DFT results

Within r2SCAN+rVV10, Pb4CdSe3Te2 in R-3m is found to have a mean atomic volume of 29.5 Å³ per atom.
Within r2SCAN meta-GGA, BaMnBi<sub>2</sub>O<sub>8</sub> (barium manganese bismuth oxide) in C2/m is found to have a mean atomic volume of 15.6 Å³ per atom.
Within SCAN, Ga2Si4O11 in P-1 (remark: doubtful: it includes the strain energy of another functional's geometry) is found to have a formation enthalpy of -2.72 eV/atom.
WPtNi6 in P4/mmm was studied in DFT (PBEsol) (remark: without LO-TO splitting), where its highest-frequency Γ mode without LO–TO splitting equals 270 cm⁻¹.
Within DFT (PBEsol), FeCo<sub>2</sub>PtN (iron cobalt platinum nitride) in P4/mmm (pressurized to 12 GPa) is found to have a mean atomic volume of 10.2 Å³ per atom.
As<sub>2</sub>S<sub>2</sub>Se in R-3m (keeping the Sc<sub>2</sub>S<sub>2</sub>Se lattice) was studied in HSEsol, where its calculated E<sub>g</sub> (direct) equals 1.202 eV and its hole eff. mass (directional harmonic avg.) equals 0.578 m0.
Within DFT (PBEsol), Ga<sub>3</sub>Al<sub>4</sub>P<sub>6</sub>N in R3m is found to have a mean atomic volume of 19.0 Å³ per atom.
Within DFT (PBEsol), CaFe<sub>2</sub>Si<sub>2</sub> (calcium iron silicide) in I4/mmm (pressurized to 2 GPa) is found to have a total magnetic moment per atom of 0.31 μB per atom.